Calculated properties

HSE06 hybrid DFT gives ThGd2SiO4N2 [Cmc2_1, No. 36] a calculated energy gap of 4.24 eV.
HSE06 hybrid DFT predicts that Na3Ge5SbO14 [P321] has a calculated energy gap of 3.97 eV.
r2SCAN meta-GGA gives Ti16Lu15PbO56 [Cm, No. 8] a calculated energy gap of 1.94 eV.
HSE06 hybrid DFT gives NaSi2P3 [C2/c, No. 15] a calculated energy gap of 1.39 eV.
r2SCAN+rVV10 predicts that AgTa4Se2 [P-4m2, No. 115] has a calculated energy gap of 0.00 eV.
DFT (PBEsol) gives NiBi (nickel bismuthide) [Cmcm, No. 63] a calculated energy gap of 0.00 eV. Experimentally, NiBi (B8_1, P63/mmc) has a band gap of 0 eV (a metal, no gap).
HSE06 hybrid DFT predicts that Li2WO6H4 [C2/m, No. 12] has a calculated energy gap of 4.17 eV.
r2SCAN+rVV10 gives Bi2Sr2O5 [Pnma, No. 62] a calculated energy gap of 2.62 eV.
r2SCAN+rVV10 gives NbInTe2 [P-6m2, No. 187] a calculated energy gap of 0.00 eV.
r2SCAN meta-GGA gives SnNiCa [Pnma, No. 62] a calculated energy gap of 0.00 eV.
HSE06 hybrid DFT predicts that Al6Ca4S13 [I-43m, No. 217] has a calculated energy gap of 4.44 eV.
HSE06 hybrid DFT gives Ge26Te3Se [Pm] a calculated energy gap of 0.09 eV.
HSE06 hybrid DFT predicts that Nb5GaO12 [Cmmm, No. 65] has a calculated energy gap of 0.00 eV.
HSE06 hybrid DFT predicts that K3Bi2(PO4)3 [C2/c] has a calculated energy gap of 5.33 eV.
HSE06 hybrid DFT gives Gd3GeO5N [Cmc2_1, No. 36] a calculated energy gap of 4.10 eV.
r2SCAN meta-GGA predicts that AgSrNa [Cmcm, No. 63] has a calculated energy gap of 0.00 eV.
HSE06+D3 gives InF3 (indium(III) fluoride) [R-3c, No. 167] a calculated energy gap of 6.49 eV. Experimentally, InF3 (R-3c) has a band gap of 8.2 eV.
HSE06 hybrid DFT predicts that HgTiO3 (mercury titanate) [P-1, No. 2] has a calculated energy gap of 3.26 eV.
r2SCAN meta-GGA predicts that NiMo4Ge3 [I4/mcm, No. 140] has a calculated energy gap of 0.00 eV.
HSE06 hybrid DFT predicts that TcB3O8 [P2_12_12_1, No. 19] has a calculated energy gap of 3.93 eV.
GW (G₀W₀@r2SCAN) predicts that TiO(SO4)·H2O [P-1, No. 2] has a calculated energy gap of 5.57 eV.
HSE06 with spin-orbit coupling gives Al2CdGeAs4 [I-4, No. 82] a calculated energy gap of 1.01 eV.
r2SCANh predicts that HfMgN2 [I4_1/amd, No. 141] has a calculated energy gap of 1.81 eV.
DD-r2SCANH with spin-orbit coupling gives TaMg2N3 [Fddd, No. 70] a calculated energy gap of 2.35 eV.
r2SCAN meta-GGA predicts that Ru3Ni [P6_3/mmc, No. 194] has a calculated energy gap of 0.00 eV.
r2SCAN meta-GGA gives Ta2La2O7Br2 [C2/m, No. 12] a calculated energy gap of 2.85 eV.
HSE06 hybrid DFT predicts that Al4Tl8Si2Te3Se11 [P1, No. 1] has a calculated energy gap of 1.32 eV.
HSE06 hybrid DFT gives WTaCsO5F2 [Cm, No. 8] a calculated energy gap of 4.06 eV.
r2SCANh gives NbTa15CuAg15O48 [P1, No. 1] a calculated energy gap of 1.76 eV.
DD-r2SCANH with spin-orbit coupling gives Al3Ga5PdO14 [Cm, No. 8] a calculated energy gap of 4.15 eV.
HSE06 hybrid DFT predicts that Be4BPS4 [R3m] has a calculated energy gap of 3.18 eV.
HSE06 hybrid DFT predicts that MgSnC2O6 [R-3, No. 148] has a calculated energy gap of 4.90 eV.